DFT results

Au₂Bi₂O₂SSe [P4mm] / rVV10 / atomic volume 19.4 Å^3/atom